At the rev-vdW-DF2//r²SCAN+rVV10 level, the etch step (*Si)2(*SiH)SiH + NH3(g) → (*Si)(*SiH)SiH(NH2) + *SiH (NH3 breaking the Si-Si back bond) on (2×1) Si(100) with H on every dimer atom, one each (1.18 nm² supercell) (remark: r2SCAN+rVV10 missed its lab check on barriers; a higher saddle may lie on the way) shows an intrinsic barrier from the adsorbed state of 1.41 eV, an energy of the TS referenced to the separated reactants of 1.18 eV, a reverse barrier of 0.87 eV and an overall barrier (largest rise from any state to a later one) of 1.41 eV.
According to HSE06-D3(BJ)//r²SCAN+rVV10, the reaction O-SiMe3* + ZrCl4 → O-ZrCl3* + SiMe3Cl (inhibitor's displacement; following O-H* + SiMe3(NMe2) → O-SiMe3* + HNMe2; the grafted Si is bonded to one O of the surface) on hydroxylated α-cristobalite SiO₂(101) with 4.9 single silanols per nm² (1.63 nm² supercell) (remark: not checked against measurements; a higher saddle may lie on the way) has a forward reaction barrier from the adsorbed state of 1.91 eV, an apparent barrier referenced to separated reactants of 0.74 eV, a reverse activation barrier measured from the adsorbed final state of 1.60 eV and an effective energy barrier including the desorption step (largest climb from any state to any later state) of 1.91 eV.
At the r²SCAN+rVV10 level, the reaction APTES → SiC9H23NO3* (in which the surface's N-Si bond parts; APTES = (3-aminopropyl)triethoxysilane) on amorphous Si₃N₄ with surface densities of 4.3 NH₂ and 4.3 NH per nm² (surface cell area 1.16 nm²) (remark: this method missed its lab check on barriers; crowded by its periodic images; its edge-sharing tetrahedra may be unusually reactive; one patch of a glass that a learned potential made; the slab has a lower form) shows a transition-state energy relative to the adsorbed state of 1.49 eV.
At the rev-vdW-DF2//r²SCAN+rVV10 level, the reaction PH3(g) + H* → PH2* + H2(g) (exchange with a surface group; the two bonds swap partners) at a surface Si atom on fully strained Si₀.₅Ge₀.₅(001)-(2×1) on the Si lattice, H-covered, in-plane strain −2.0% (2.36 nm² supercell) (remark: not checked against measurements; one random arrangement of the alloy) shows a forward reaction barrier from the adsorbed state of 2.03 eV, an apparent barrier referenced to separated reactants of 1.81 eV, a reverse activation barrier measured from the adsorbed final state of 2.16 eV and an effective energy barrier including the desorption step (largest climb from any state to any later state) of 2.03 eV.